Calculated properties

Crystal	Case	Theory	Remark	Result
amorphous Al2O3 with 7.2 OH per nm²	reaction O-H* + Si2H6 → O-SiH3* + SiH4, 1.11 nm² cell, gas at 10 Pa	transition-state theory on optB88-vdW//r²SCAN+rVV10	r2SCAN+rVV10 missed its lab check on sticking probabilities; includes a surface proton's move; one patch of a glass that a learned potential made; other bonds change too; the slab has a lower form	Arrhenius activation energy of the surface reaction starting from the adsorbed state at 250 °C 0.99 eV; decadic logarithm of the rate coefficient in s⁻¹ for reaction out of the adsorbed state at 250 °C 2.1
amorphous SiO2 with 4.1 OH per 100 Å² of surface	reaction O-H* + RuCp2 → O-Ru(C5H5)* + CpH (RuCp2 = bis(cyclopentadienyl)ruthenium) at a full inhibitor layer of acetic acid (bound by AcOH + OH* → C2H3O2* + H2O; 3.4 per nm²), less one molecule per cell,, 1.45 nm² surface unit cell, gas-phase pressure of 10 Pa	transition-state theory on HSE06-D3(BJ)//r²SCAN+rVV10	not checked against measurements; one patch of a glass that a learned potential made; the slab has a lower form; with estimated vibrations	Arrhenius activation energy of the surface reaction starting from the adsorbed state at 250 °C 2.41 eV; decadic logarithm of the rate coefficient in s⁻¹ for reaction out of the adsorbed state at 250 °C -11.7; common logarithm of the rate coefficient for the reverse process (per second) at 250 °C 4.0; Arrhenius desorption energy E_des of the gaseous product, T = 250 °C 1.03 eV; base-10 logarithm of the product desorption rate constant in s⁻¹ at 250 °C 8.0; log10 of the reaction probability per surface collision at 250 °C -22.5
non-crystalline Si3N4 with 4.3 surface NH2 and 4.3 surface NH per square nanometer	reaction BuNH2 → C4H11N* (in which the surface's N-Si bond parts; BuNH2 = butylamine), 1.16 nm² surface unit cell, gas-phase pressure of 10 Pa	transition-state theory on optB88-vdW//r²SCAN+rVV10	r2SCAN+rVV10 missed its lab check on sticking probabilities; its edge-sharing tetrahedra may be unusually reactive; one patch of a glass that a learned potential made; the slab has a lower form	Arrhenius activation energy of the surface reaction starting from the adsorbed state at 250 °C 0.99 eV; decadic logarithm of the rate coefficient in s⁻¹ for reaction out of the adsorbed state at 250 °C 3.7; log10 of the one-way (forward) rate per site in s⁻¹ at 250 °C, with no reverse reaction -2.5
clean (110) facet of W	reaction [C4H10O3P]H* + HfCp(NMe2)3 → [C4H10O3P]Hf(C5H5)(NMe2)2* + HNMe2 (HfCp(NMe2)3 = (cyclopentadienyl)tris(dimethylamido)hafnium) at a full inhibitor layer of butylphosphonic acid (bound by BuPO3H2 → PC4H10O3* + ½ H2; 5.4 per nm²), 1.48 nm² surface unit cell, gas-phase pressure of 10 Pa	transition-state theory on optB88-vdW//r²SCAN+rVV10	not checked against measurements; from a constrained structure, not a true saddle; with estimated vibrations	Arrhenius activation energy of the surface reaction starting from the adsorbed state at 250 °C 6.15 eV; decadic logarithm of the rate coefficient in s⁻¹ for reaction out of the adsorbed state at 250 °C -51.1; log10 of the reaction probability per surface collision at 250 °C -62.6
clean (0001) facet of Ru	reaction Ru(EtCp)(NC4H4) → C11H12NRu* + H* (by C-H scission; Ru(EtCp)(NC4H4) = (ethylcyclopentadienyl)(pyrrolyl)ruthenium) at a full inhibitor layer of acetylacetone (enol) (bound by Hacac → C5H7O2* + ½ H2; 2.5 per nm²), 1.57 nm² surface unit cell, gas-phase pressure of 10 Pa	transition-state theory on r²SCAN+rVV10	not checked against measurements; a spectator ligand has slipped on or left its metal; an unconfirmed saddle; other bonds change too; the inhibitors move aside, over an unknown barrier; the top may be a constrained point on the way into the layer; with estimated vibrations	Arrhenius activation energy of the surface reaction starting from the adsorbed state at 250 °C 1.93 eV; log10 A (s⁻¹), reaction from the adsorbed state, 250 °C 12.6; decadic logarithm of the rate coefficient in s⁻¹ for reaction out of the adsorbed state at 250 °C -5.9; common logarithm of the rate coefficient for the reverse process (per second) at 250 °C 8.3; log10 of the reaction probability per surface collision at 250 °C -16.0
amorphous HfO2 with 6.7 OH per 100 Å² of surface	reaction [C3H7O]* + HfCp(NMe2)3 → NMe2* + [C3H7O]Hf(C5H5)(NMe2)2 (HfCp(NMe2)3 = (cyclopentadienyl)tris(dimethylamido)hafnium) at a full inhibitor layer of isopropanol (bound by iPrOH + OH* → C3H7O* + H2O; 5.0 per nm²), 1.19 nm² surface unit cell, gas-phase pressure of 10 Pa	transition-state theory on optB88-vdW//r²SCAN+rVV10	not checked against measurements; from a constrained structure, not a true saddle; one patch of a glass that a learned potential made; with estimated vibrations	Arrhenius activation energy of the surface reaction starting from the adsorbed state at 250 °C 4.95 eV; decadic logarithm of the rate coefficient in s⁻¹ for reaction out of the adsorbed state at 250 °C -39.6; log10 of the reaction probability per surface collision at 250 °C -49.8
clean (111) facet of Cu	reaction Hf(OtBu)4 → C16H35HfO4* + H* (by C-H scission; Hf(OtBu)4 = tetrakis(tert-butoxo)hafnium), 1.48 nm² surface unit cell, gas-phase pressure of 10 Pa	transition-state theory on optB88-vdW//r²SCAN+rVV10	r2SCAN+rVV10 missed its lab check on sticking probabilities	Arrhenius activation energy of the surface reaction starting from the adsorbed state at 250 °C 1.28 eV; decadic logarithm of the rate coefficient in s⁻¹ for reaction out of the adsorbed state at 250 °C 0.3; common logarithm of the rate coefficient for the reverse process (per second) at 250 °C 7.9; log10 of the reaction probability per surface collision at 250 °C -9.3
bare TiN(100) surface	reaction [C2H3O2]* + MoCp2H2 → H* + [C2H3O2]MoH(C5H5)2* (MoCp2H2 = bis(cyclopentadienyl)dihydridomolybdenum) at a full inhibitor layer of acetic acid (bound by AcOH → C2H3O2* + ½ H2; 5.6 per nm²), 1.78 nm² surface unit cell, gas-phase pressure of 10 Pa	transition-state theory on rev-vdW-DF2//r²SCAN+rVV10	not checked against measurements; a higher saddle may lie on the way; an unconfirmed saddle; with estimated vibrations	Arrhenius activation energy of the surface reaction starting from the adsorbed state at 250 °C 3.26 eV; decadic logarithm of the rate coefficient in s⁻¹ for reaction out of the adsorbed state at 250 °C -19.1; common logarithm of the rate coefficient for the reverse process (per second) at 250 °C 2.1; log10 of the one-way (forward) rate per site in s⁻¹ at 250 °C, with no reverse reaction -29.1